Ag(111) substrate with a pseudomorphic Re coating / r2SCAN+rVV10 (remark: this method missed its lab check on wetting) / formation energy per atom of monolayer 1 relative to the unstrained bulk metal (negative = wetting) 2.31 eV / energy cost per atom of growing monolayer 2 from strain-free bulk metal -0.77 eV / energy cost per atom of growing monolayer 3 from strain-free bulk metal 0.50 eV / Δγ = (E_ML/sub − E_sub − N E_bulk)/A 5.13 J/m² / −E_ads per atom for the first monolayer, relative to free atoms (positive = bound) 5.65 eV / energy per atom to bury the first monolayer beneath the top substrate layer -0.44 eV
InGaZnO₄ (indium gallium zinc oxide) (No. 10), Ga monovacancy (V(Ga)), Ga and Zn ordered in rows, charge -2, spin 1/2, about Cs symmetry, nucleus: O with 2 Zn at 1.97 Å and 1 Ga at 2.15 Å, with the most spin / HSE06 (remark: this charge is never the stable one; a lower, rearranged state exists; the state is in doubt) / p-orbital spin population in the atom's PAW sphere 0.694 electrons